Calculated properties

| formula | symmetry | system | method | result | experiment |
|---|---|---|---|---|---|
| GaTaMoO₇ | #14 | without spin polarization | r2SCAN+rVV10 | density 6.87 g/cm³; cohesive energy 6.18 eV/atom | - |
| Ca₂OSe | #62 | - | r2SCAN | density 3.64 g/cm³; energy above competing phases 92 meV/atom; cohesive energy 5.06 eV/atom | - |
| Au₄Si | #121 | without spin polarization | r2SCAN | density 15.03 g/cm³; cohesive energy 3.69 eV/atom; states at Fermi level 0.098 per eV per atom | - |
| MoTcP₂ | #187 | - | r2SCAN | density 7.50 g/cm³; energy above competing phases 41 meV/atom; cohesive energy 5.29 eV/atom; states at Fermi level 0.36 per eV per atom | - |
| NiCoSnS₄ | #74 | - | r2SCAN+rVV10 | density 4.71 g/cm³; energy above competing phases 39 meV/atom; cohesive energy 4.18 eV/atom; states at Fermi level 0.10 per eV per atom | - |
| HfTi₂O₆ | #166 | - | r2SCAN | density 5.33 g/cm³; energy above competing phases 270 meV/atom; cohesive energy 6.86 eV/atom | - |
| BaTi₂Se₅ | #11 | - | r2SCAN+rVV10 | density 5.27 g/cm³; energy above competing phases 9 meV/atom; cohesive energy 4.78 eV/atom; states at Fermi level 0.20 per eV per atom | - |
| dinickel silicide | #189 | - | r2SCAN | density 7.51 g/cm³; energy above competing phases -42 meV/atom; cohesive energy 5.18 eV/atom; states at Fermi level 0.30 per eV per atom | Ni2Si (Pnma): density 7.4 g/cm³ (300 K) |